Simulation summary

Crystal, Space group, Case, Functional, Result
Cd2Mg3O8Zn3, Cm, -, DFT (r2SCAN), unit-cell edge length a 22.33 Å; lattice constant b 3.320 Å; cell length c 5.740 Å
barium chromate(100) slab, Pnma, film thickness 9.0 Å, rMS-RPBEl, electron affinity 2.7 eV
Cd3S4Zn, P3m1, "tellurium-for-sulfur substitution (site 5 of 8), site fraction 1/24", DFT (LDA), computed largest energy gap near the Fermi level 0.904 eV; computed gap between the highest occupied and lowest unoccupied levels 0.904 eV
Ag2Cr2S6Sn, C2/m, -, MACE-MPA-0 (machine-learned potential), V/N 23 Å³/atom